Computed values

At the PBEsol on r2SCAN geometries level, interstitial H (3.1 Å into the electrode from the electrode's outer plane that the polarization points away from; nearest its centre are H at 0.0 Å, W at 1.8 Å and W at 1.8 Å) in a stack of metal–insulator–metal stack of o-Hf0.5Zr0.5O2 and two W(001) contacts, enriched in oxygen by 6.0 atoms per nm² (remark: atoms' shifts narrowly missed their lab check; one small model of the interface; the stack has a lower, rebuilt form) shows a mean defect-induced chemical shift of the tungsten 4f binding energy (initial state, 2 atoms at 1.8 Å from the defect centre) of 0.07 eV, a mean defect-induced chemical shift of the tungsten 4f binding energy (initial state, 2 atoms at 1.9 Å from the defect centre) of 0.09 eV, a defect-induced W 4f BE shift in the initial-state approximation (one atom, 2.6 Å from the defect center) of 0.06 eV, a defect-induced W 4f BE shift in the initial-state approximation (one atom, 2.7 Å from the defect center) of 0.06 eV, a defect-induced W 4f BE shift in the initial-state approximation (one atom, 3.0 Å from the defect center) of 0.03 eV and a defect-induced W 4f BE shift in the initial-state approximation (one atom, 3.1 Å from the defect center) of 0.04 eV.